First-principles data

We ran r²SCAN on YHfZr4GeNbO16 [P-42m] and found that its formation enthalpy is -3.42 eV atom⁻¹. We ran HSE06+D3 on AlS [R3m] and found that its formation enthalpy is -0.97 eV atom⁻¹. We ran HSE06 on Ga3Rh5O12 [R3] and found that its calculated minimum vertical gap between the valence and conduction bands is 3.17 eV. We ran DD-r2SCANH with spin-orbit coupling on InGaAl2N4 [P-4m2] and found that its minimum direct energy gap less the fundamental gap with the dielectric-dependent hybrid DD-r²SCANH is 0.00 eV. We ran Boltzmann transport at a constant relaxation time (r2SCAN's bands fitted to HSE06's, with spin-orbit coupling) on Zr2Ni2InBi [I-42d] (temperature: 900, bands: hse06) and found that its undoped Seebeck coefficient at 900 K is -147 μV K⁻¹. When Hf2Al3C4 [P6_3/mmc] is calculated with r2SCAN, from the optical spectrum, the Drude plasma frequency is 3.98 eV. When Hf2CdN [P6_3/mmc] is calculated with r²SCAN, the ρ(300 K) for 8 nm × 8 nm wire from r2SCAN is 33.8 μΩ·cm. We ran r²SCAN on Be5Ga2N2S5 [R3m] and found that its ε∞ (r2SCAN) is 5.36. When LiCa2MgN2 [R3m] is calculated with r²SCAN, the bulk elastic modulus is 47 GPa. When HfOS [I4/m] is calculated with TASK, the calculated TASK lowest direct band gap minus fundamental band gap is 0.39 eV. We ran HSE06 on HgAl2S2 [P-6m2] and found that its calculated E_gap is 1.13 eV. We ran r²SCAN on KNa2PO4 [Pna21] and found that its ε_inf is 2.29, its frequency of the softest optical mode at the Brillouin-zone center is 34 1/cm, its ω_max(Γ) with LO–TO splitting is 1102 1/cm and its average polar-mode frequency ⟨ω⟩ is 147 1/cm. We ran r²SCAN on RbBaSnNbO6 [P4/nmm] and found that its volume is 13.7 Å³/atom. When NbSe2I2 [C2/m] is calculated with r2SCAN+D4, the formation enthalpy is -0.68 eV atom⁻¹. When La2HfO5 [Pnma] is calculated with r²SCAN, the κL along the highest-κ direction at 300 K (r2SCAN, BTE) is 8.69 W/(m K). We ran r2SCAN0 on Cd2SiO4 [R-3] and found that its formation enthalpy is -2.05 eV atom⁻¹.